Computed values

When ordered Hf₀.₅Ti₀.₅Se₂ (space group #119) is calculated with MACE-MPA-0 (machine-learned potential), the formation energy from the elements is -1.04 eV atom⁻¹.

We ran DFT-PBEsol on Mg₆SnAs (magnesium tin arsenide) (space group #38) and found that its formation energy from the elements is -0.13 eV atom⁻¹.

When GeSiCSn (space group #160) (-1% (0001) biaxial strain) is calculated with DFT-PBE, the a-axis lattice constant is 3.733 Å, the lattice constant c is 18.64 Å, the ρ is 5.127 g/cm³, the average nearest-neighbor distance is 2.106 Å, the smallest first-neighbour distance of silicon is 1.901 Å and the longest Si–neighbour distance in the first coordination sphere is 1.901 Å.

When PI3 (space group R-3) (-1% uniaxial strain along [1-100]) is calculated with r²SCAN+D3(BJ), the a-axis lattice constant is 7.065 Å, the lattice constant c is 21.74 Å, the ρ is 4.338 g/cm³, the average nearest-neighbor distance is 2.489 Å, the smallest first-neighbour distance of phosphorus is 2.488 Å and the longest P–neighbour distance in the first coordination sphere is 2.490 Å. Experimentally, unstrained PI3 (hexagonal, P63) has a density of 4.18 g/cm³ (X-ray density).

We ran MACE-MPA-0 (machine-learned potential) on Mg₆SSe₄Te (space group #156) and found that its lowest optical phonon frequency at Γ (imaginary shown as negative) is 29.45 1/cm.

When a two-dimensional structure of Bi₂Te₂Se (in-plane ε_xx = ε_yy = +1%) is calculated with DFT (LDA), the theoretical minimum direct band gap is 1.071 eV.

We ran DFT (LDA) on Mg₄SnGeSi₂O₁₂ (space group #1) and found that its theoretical E_gap is 2.79 eV.

We ran PET-OMat-S (machine-learned potential) on Pb2STe (space group C2/m) (+1.5% uniaxial strain along [001]) and found that its strain energy per atom is 0.954 meV atom⁻¹ and its σ (uniaxial, tension positive) is 0.651 GPa.